DFT results

r²SCAN+U run on MgCoMn3O8 [C2/m] finished: quadrupole coupling size (Co) = 26.8 MHz, highest NQR line (Co) = 5.68 MHz
r2SCAN run on hexagonal LaIr3Pt2 [P6/mmm, No. 191] (remark: metallic, and in good metals electrons carry most of the heat) finished: electronic thermal conductivity by Wiedemann Franz at 300 K = 24 W/(m K), bulk over shear modulus = 2.31, longitudinal sound speed = 4.58 km/s, transverse sound speed = 2.40 km/s, mean sound speed = 2.68 km/s, Debye temperature = 304 K, minimum lattice thermal conductivity = 0.76 W/(m K)
r2SCAN run on orthorhombic Sr6PtAg5 [Cmmm, No. 65] finished: states at the Fermi level per eV per atom of its element (Sr 4d) = 0.95, states at the Fermi level per eV per atom of its element (Pt 5d) = 0.12, states at the Fermi level per eV per atom of its element (Ag 4d) = 0.028
r2SCAN run on tetragonal ScCuAl5 [P4/mmm, No. 123] finished: field gradient Vzz (Sc) = -0.43 ×10²¹ V/m², field gradient's asymmetry (Sc) = 0.00, quadrupole coupling size (Sc) = 2.31 MHz, highest NQR line (Sc) = 0.496 MHz, field gradient Vzz (Cu) = 0.77 ×10²¹ V/m², field gradient's asymmetry (Cu) = 0.00
r2SCAN run on tetragonal Sr2Ag3ZnGe4 [P-4m2, No. 115] finished: states at the Fermi level = 0.34 per eV per atom
r2SCAN run on V6MoIr [Amm2] finished: unscreened plasma energy of free electrons = 5.14 eV, least unscreened plasma energy over polarisations = 4.65 eV, lowest plasmon = 11.06 eV, plasmonic quality −ε1/ε2 at 633 nm = 0.15, sunlight absorbed by an opaque piece = 35 %, daylight through a 10 nm film = 17 %
r2SCAN run on Sc8C4O [R-3m] finished: states at the Fermi level = 0.30 per eV per atom
r2SCAN run on monoclinic RbNbF5 [C2/c, No. 15] finished: energy of formation = -3.25 eV/atom
r2SCAN run on Ni3Pd12Zn [P4/mmm] finished: energy of formation = -0.06 eV/atom
r2SCAN run on hexagonal Y2PtSi3 [P6/mmm, No. 191] finished: permittivity at 633 nm (ε1) = 10, permittivity at 633 nm (ε2) = 23
r2SCAN run on tetragonal W8Ru [I4/mmm, No. 139] finished: resistivity times mean free path along worst axis = 9.82 ×10⁻¹⁶ Ω m²
r2SCAN run on Cs2LiNp3O12 [R-3m] finished: nearest neighbours (Np–O) = 1.81 Å, nearest neighbours (Li–O) = 2.11 Å, nearest neighbours (Cs–O) = 3.28 Å
r2SCAN run on NiAlP [F-43m] (remark: metallic, and in good metals electrons carry most of the heat) finished: electronic thermal conductivity by Wiedemann Franz at 300 K = 28 W/(m K), bulk over shear modulus = 2.84, longitudinal sound speed = 6.74 km/s, transverse sound speed = 3.30 km/s, mean sound speed = 3.70 km/s, Debye temperature = 465 K, minimum lattice thermal conductivity = 1.3 W/(m K)
r2SCAN run on monoclinic La8CoRh2 [C2/m, No. 12] finished: electrons per atom (filled shells, La 5d) = 2.2, band centre from the Fermi level (filled shells, La 5d) = -1.43 eV, electrons per atom (filled shells, La 4f) = 0.1, band centre from the Fermi level (filled shells, La 4f) = -1.52 eV, electrons per atom (filled shells, Co 3d) = 7.9, band centre from the Fermi level (filled shells, Co 3d) = -1.71 eV
r2SCAN run on cubic MgTaCo4 [F-43m, No. 216] finished: mean spins with what they induce (Co) = 1.27 μB
r2SCAN run on hexagonal Ca3NiGa3Ge2 [P-62m, No. 189] finished: wavelength (dip in reflectance) = 700 nm, reflectance (dip in reflectance) = 52 %
r2SCAN run on tetragonal ZnIn9Bi2 [P4/mmm, No. 123] finished: width of hyperbolic range = 0.00 eV, mean interband ε2 from 800 to 2500 nm = 88
r2SCAN run on rhombohedral Ni3AuP8 [R-3, No. 148] finished: resistivity times mean free path along worst axis = 23.2 ×10⁻¹⁶ Ω m²
r²SCAN+rVV10 run on monoclinic CaLaY2As4 [P2/m, No. 10] finished: volume = 26.2 Å³/atom
r²SCAN+U run on triclinic Nd4V5Si4O22 [P-1, No. 2] finished: mean Bader charge (Nd) = 2.28 e, mean Bader charge (V) = 2.02 e, mean Bader charge (Si) = 3.33 e, mean Bader charge (O) = -1.48 e
r2SCAN run on orthorhombic ZrCu5Zn7 [Imm2, No. 44] (remark: metallic, and in good metals electrons carry most of the heat) finished: bulk over shear modulus = 2.57, longitudinal sound speed = 4.85 km/s, transverse sound speed = 2.45 km/s, mean sound speed = 2.75 km/s, Debye temperature = 343 K, minimum lattice thermal conductivity = 0.95 W/(m K)
r2SCAN run on monoclinic CeAgF5 [C2/c, No. 15] finished: electrons per atom (filled shells, F 2p) = 5.5, band centre from the valence band top (filled shells, F 2p) = -3.88 eV
r2SCAN run on orthorhombic Nd3Mn4Sn4 [Immm, No. 71] finished: bulk modulus = 70 GPa
r²SCAN + SOC run on InVO4 [C2/m] finished: valence spin splitting = 0.00 meV, valence spin splitting coefficient α = 0.00 eV Å, conduction spin splitting = 0.00 meV, conduction spin splitting coefficient α = 0.00 eV Å